Simulation summary

crystal  symmetry  case  theory  remark  result
MgHg2Te3  Cm  Se substituting for Te (next to 2 Hg and 2 Mg), 1 in 18  AM05  doubtful: it includes the strain energy of another functional's geometry  substitution energy E$_{sub}$ -0.5 eV
Ni$_{6}$Zn$_{8}$Ga(0001) slab  R$\bar{3}$  9.7 Å film  PBEsol+DMFT  -  largest long-lived d-shell local moment in the paramagnetic state 0.053 μ_B; highest instantaneous on-site magnetic moment of the d electrons 0.901 μ_B; mass enhancement factor 1.168
GaBP2  P3m1  (11-20) surface, 5.2 Å film  MS0  -  E$_{vac}$ − E$_{CBM}$ 5.1 eV
SrCuInS$_{3}$  P2$_{1}$/m  -  SevenNet-0 (machine-learned potential)  -  polycrystalline shear modulus in the Voigt-Reuss-Hill approximation 21.40 GPa; Hill Young's modulus E$_{H}$ 56.14 GPa; Poisson's ratio ν$_{H}$ in the Hill approximation 0.312; longitudinal sound velocity v$_{l}$ (polycrystalline) 4.159 km/s; polycrystalline shear wave velocity 2.176 km/s; θ$_{D}$ from the mean sound velocity 257.9 K
Li$_{4}$SrBi$_{2}$(11$\bar{2}$0) slab  R$\bar{3}$m  11.9 Å film  HSE06  -  E$_{vac}$ − E$_{CBM}$ 3.1 eV
MnFeCoPd  P4mm  (110) surface, 7.7 Å film  GAM  doubtful: it includes the strain energy of another functional's geometry  surface energy per unit area 1.4 J m-2
Y$_{2}$TaNbSi$_{2}$  P$\bar{4}$m2  -  r2SCAN+SOC  -  electronic density of states near the Fermi level (within about 0.4 eV) 0.728 states/eV per atom
ScNi$_{9}$Ge$_{2}$  P4/mmm  Sn dopant on a Ge site, 1 in 8  r2SCAN  -  substitution energy E$_{sub}$ 0.6 eV
alpha-V$_{2}$O$_{5}$  Pmmn  Zn dopant on a vanadium site, 1 in 8  N12  -  M$_{tot}$ per cell 3.001 μ_B; maximum site-projected spin moment 1.502 μ_B
Nb$_{6}$PtAl  Pm$\bar{3}$  -  LDA  -  electronic density of states near the Fermi level (within about 0.4 eV) 1.187 states/eV per atom
CdSb$_{2}$O$_{6}$  P$\bar{3}$1m  neutral O vacancy, 27-atom cell, from the pure elements  r2SCAN  doubtful: it includes the strain energy of another functional's geometry  formation energy E$_{f}$ 3.9 eV
IrRhIn$_{2}$  Fm$\bar{3}$m  -  PBEsol  -  electronic density of states near the Fermi level (within about 0.4 eV) 0.509 states/eV per atom